Calculated properties

When an O atom (neighbours Ga at 1.87 Å (which has 4 O), Ga at 1.88 Å (4 O), Zn at 1.99 Å (4 O); 3.12 Å from the defect) at interstitial H (charge -1; as H on metal; nearest metals Ga at 1.5 Å, Zn at 2.7 Å, Ga at 2.8 Å, Ga at 3.0 Å and In at 3.0 Å) in amorphous InGaZnO4 of low density (5.24 g/cm³) is calculated with DFT-r2SCAN (remark: such values missed their lab check; a learned potential made the glass; usually not the lowest form at this charge), the nuclear quadrupole coupling constant C_Q of ¹⁷O is 4.37 MHz and the asymmetry parameter η of the electric field gradient tensor is 0.61.
We ran PBEsol on HSE06 geometries on interstitial Ni in monoclinic HfO2 in P21/c (charge +3, spin 1/2, about C1 symmetry, nucleus: Ni with 4 O at 1.83 Å and 2 Hf at 2.56 to 2.61 Å, part of the defect and with the most spin) (remark: transition-metal guests' couplings missed their lab check; much of the isotropic part may be the PAW potential's error; the orbital term is left out, and may be large) and found that its ⁶¹Ni isotropic hyperfine coupling constant a$_{iso}$ is -107 MHz.
We ran r2SCAN ΔSCF on r2SCAN+rVV10 geometries on an N atom (in C3H8N; bonded to 2 C, and to Si of the surface) of reacted Zr(NEtMe)4 (split into C9H24N3Zr (on O and Si) and C3H8N (on Si)) on dehydrated a-SiO$_2$ surface carrying free OH groups (1.4 per nm²) alongside strained, exposed Si atoms (surface concentration Γ = 0.69 nm⁻²) (remark: its lab check passed, but had no case like this; one small patch, and a learned potential made the glass; the surface is metastable, as it has a lower form; other products may be lower) and found that its binding energy E$_b$ of the nitrogen 1s level with respect to the vacuum level of the surface without adsorbates (calibrated to one measured line) is 403.28 eV.
When a surface Ru atom (bonded to 3 H and 9 Ru, and to I of the adsorbate; 0.1 Å above the adsorbate-free surface's top heavy atom; one of 3 alike) beside reacted SiI4 (split into I3Si (on Ru) and I (on Ru)) on Ru(0001), with a full layer of H in fcc hollows (coverage 0.99 per nm²) is calculated with r2SCAN ΔSCF on r2SCAN+rVV10 geometries (remark: its lab check passed, but had no case like this; other products may be lower), the Ru 3d5/2 binding energy (referenced to the Fermi level, calibrated to one measured line) is 279.79 eV, the Ru 3d5/2 core-level shift with respect to the substrate line is -0.21 eV, the initial-state Ru 3d5/2 chemical shift referenced to the substrate signal is -0.15 eV and the final-state term of ΔE$_B$(Ru 3d5/2) relative to the substrate peak is -0.06 eV.
When a C atom (in C6H18N3Sn; bonded to 3 H and N; one of 6 alike) of reacted Sn(NMe2)4 (split into C6H18N3Sn (on Si) and C2H6N (on Si)) on 2×1-reconstructed Si(100) slab with both atoms of every dimer singly H-terminated (surface concentration Γ = 0.85 nm⁻²) is calculated with r2SCAN ΔSCF on r2SCAN+rVV10 geometries (remark: not checked against measurements; other products may be lower), the C 1s BE shift vs. C bonded to 3 H and N in Sn(NMe2)4(g) is -0.90 eV, the initial-state C 1s CLS (ref.: C bonded to 3 H and N in gas-phase Sn(NMe2)4) is 0.26 eV and the final-state (screening) part of the C 1s shift (relative to C bonded to 3 H and N in gaseous Sn(NMe2)4) is -1.16 eV.
We ran optB88-vdW//rev-vdW-DF2 on the loss of one F atom from adsorbed SiH$_2$F$_2$ to the Mo(111) surface, leaving SiH$_2$F* and F* (remark: the same calculation in rev-vdW-DF2 missed its lab check; it probably has a faster way to split) and found that its E$_{TS}$ − E$_{IS}$, with the adsorbed reactant as initial state is 0.14 eV and its transition-state energy relative to the gas-phase reactant is -1.26 eV.